| compound | case | method | remark | singlet–triplet splitting ΔEST (singlet minus triplet, no ZPE) [eV] |
|---|---|---|---|---|
| gaseous Ti(OEt)⁺ | triplet, cation of: ethoxotitanium | ωB97M-V//ωB97X-D3(BJ) | the singlet is spin-contaminated, so the true gap is probably about twice this | 0.35 |
| gaseous MoCp(CO)2⁺ | triplet, cation of: dicarbonyl(cyclopentadienyl)molybdenum | PBE0-D3(BJ)//ωB97X-D3(BJ) | the singlet is spin-contaminated, so the true gap may differ much; a ground state's spin is unsure | 0.09 |
| gaseous Sn(OH)⁻ | triplet, anion of: hydroxotin | B2GP-PLYP-D3(BJ)//ωB97X-D3(BJ) | the singlet is spin-contaminated, so the true gap is probably about twice this | 0.20 |
| gaseous Fe(C4H6)(CO)2 | name: (butadiene)dicarbonyliron | B2GP-PLYP-D3(BJ)//ωB97X-D3(BJ) | a ground state's spin is unsure; spin-contaminated | -0.87 |
| gaseous ZrMe⁺ | triplet, cation of: methylzirconium | B2GP-PLYP-D3(BJ)//ωB97X-D3(BJ) | the singlet is spin-contaminated, so the true gap is probably about twice this | 0.21 |
| gaseous Zn(NEtMe)⁺ | triplet, cation of: (ethylmethylamido)zinc | ωB97M-V//ωB97X-D3(BJ) | the singlet is spin-contaminated, so the true gap is probably about twice this; the ion is at best metastable | 0.11 |
| gaseous MoI4 | name: molybdenum tetraiodide | PBE0-D3(BJ)//ωB97X-D3(BJ) | the singlet is spin-contaminated, so the true gap is probably about twice this | 0.34 |
| gaseous TiH3⁻ | triplet, anion of: titanium trihydride | r²SCAN-D4//ωB97X-D3(BJ) | the singlet is spin-contaminated, so the true gap is probably about twice this | 0.27 |
| gaseous PdF2 | name: palladium difluoride | B2GP-PLYP-D3(BJ)//ωB97X-D3(BJ) | the singlet is spin-contaminated, so the true gap may differ much; a ground state's spin is unsure | 0.10 |
| gaseous MoCl5(AsH3)⁻ | triplet, anion of: (arsine)pentachloromolybdenum | PBE0-D3(BJ)//ωB97X-D3(BJ) | the singlet is spin-contaminated, so the true gap is probably about twice this | 0.35 |
| gaseous SCl⁺ | triplet, cation of: sulfur monochloride | ωB97M-V//ωB97X-D3(BJ) | the singlet is spin-contaminated, so the true gap is probably about twice this | 0.36 |
| gaseous MoCl3(NCMe)⁺ | triplet, cation of: (acetonitrile)trichloromolybdenum | r²SCAN-D4//ωB97X-D3(BJ) | the singlet is spin-contaminated, so the true gap is probably about twice this | 0.35 |
| gaseous NiHCl | name: chlorohydridonickel | ωB97M-V//ωB97X-D3(BJ) | the singlet is spin-contaminated, so the true gap may differ much | 0.51 |
| gaseous BH(AsH3) | name: (arsine)hydridoboron | r²SCAN-D4//ωB97X-D3(BJ) | a ground state's spin is unsure; a species has a lower, rearranged form; the neutral has a lower form | 0.39 |
| gaseous WOCl⁻ | triplet, anion of: chlorooxotungsten | B2GP-PLYP-D3(BJ)//ωB97X-D3(BJ) | the singlet is spin-contaminated, so the true gap is probably about twice this; a ground state's spin is unsure | 0.27 |
| gaseous IrF4⁻ | triplet, anion of: iridium tetrafluoride | PBE0-D3(BJ)//ωB97X-D3(BJ) | the singlet is spin-contaminated, so the true gap is probably about twice this | 0.36 |